Calculated properties

rev-vdW-DF2 run on Ru(dmbd)(CO)3 adsorbed on Ru(0001) precovered with 7.5 NH per nm², 1.59 nm² cell, dmbd: 2,3-dimethylbutadiene finished: d_max(C-O) within the adsorbate = 1.25 Å
rev-vdW-DF2 run on AlH2(acac)(ads) on Ni(111), acac: acetylacetonate (remark: a bond is so stretched that an adsorbate may be little more than its pieces; a pose with a barely broken bond is lower; some starts fell apart, so it may be short-lived) finished: d_max(C-O) within the adsorbate = 1.39 Å, d_Al–H of the adsorbed species = 1.80 Å
rev-vdW-DF2 run on Ti(CH3CH(CH3)O)(CH3C(CH3)O) adsorbed on Al-terminated Al3Ti(110) (remark: the program warned about an electronic state) finished: d_max(C-O) within the adsorbate = 1.50 Å
rev-vdW-DF2 run on Al(acac)(CH3)/Mo(111), acac: acetylacetonate finished: d_max(C-O) within the adsorbate = 1.43 Å
rev-vdW-DF2 run on SiIOC(CH3)(CHC(CH3)(O)) on the Co/Si-terminated CoSi2(110) surface finished: d_max(C-O) within the adsorbate = 1.50 Å, d_O–Si of the adsorbed species = 1.75 Å, d_Si–I of the adsorbed species = 2.47 Å
rev-vdW-DF2 run on Rh(CH3C(O)CHC(CH2)O)(C2H4)2 adsorbed on Rh(111) precovered with 15.9 Si per nm², 1.57 nm² cell finished: d_max(C-O) within the adsorbate = 1.50 Å
rev-vdW-DF2 run on Rh(acac)(CO)2 adsorbed on Si-terminated MnP-type RhSi(011) (axes b < a < c), acac: acetylacetonate finished: d_max(C-O) within the adsorbate = 1.34 Å, d_max(Rh-C) within the adsorbate = 2.05 Å
rev-vdW-DF2 run on surface-bound Al(2,4-pentanedionate)I2 on NiAl (110), Al/Ni-terminated, acac: acetylacetonate finished: d_max(C-O) within the adsorbate = 1.49 Å, d_max(Al-I) within the adsorbate = 2.54 Å
rev-vdW-DF2 run on Co(acac)2 adsorbed on Al/Co-terminated CoAl(110), acac: acetylacetonate finished: d_max(C-O) within the adsorbate = 1.41 Å
rev-vdW-DF2 run on SiH3OC(CH3)(CHC(CH3)(O)) adsorbed on Sc/Si-terminated ScSi(010) (axes c < a < b) (remark: the program warned about an electronic state; a lower, chelated state may have been missed) finished: d_max(C-O) within the adsorbate = 1.44 Å, d_O–Si of the adsorbed species = 1.75 Å, d_max(Si-H) within the adsorbate = 1.71 Å